Calculated properties

With ωB97X-D3(BJ), we obtain for the transition state of the gas-phase ligand exchange SiH(CH3)3 + Si(CH3)3(N(CH3)2) → SiH(CH3)2(N(CH3)2) + Si(CH3)4 (singlet pathway) a Si-C distance (breaking bond) of 2.43 Å, a Si-C Mayer bond order (breaking bond) of 0.37, a Si-N distance (breaking bond) of 1.90 Å, a Si-N Mayer bond order (breaking bond) of 0.67, a Si-N distance (forming bond) of 1.87 Å and a Si-N Mayer bond order (forming bond) of 0.75.
Calculations on the gas-phase formation of Si(CH₃)₄ and Al(CH₃O)(CH₃)₂ from Si(CH₃)₃(OCH₃) and Al(CH₃)₃ via ligand exchange with ωB97X-D3(BJ) yield a Si-C distance (new bond in the first product) of 1.88 Å, a Si-C Mayer bond order (new bond in the first product) of 1.12, a Hirshfeld charge on the Si in the first product of 0.39 e, a Al-O distance (new bond in the second product) of 1.70 Å, a Al-O Mayer bond order (new bond in the second product) of 1.14 and a Hirshfeld charge on the Al in the second product of 0.62 e.